Li₂SbSe₃ [C2/m, monoclinic]; r2SCAN; bandgap calculated with spin–orbit coupling (SOC) 0.00 eV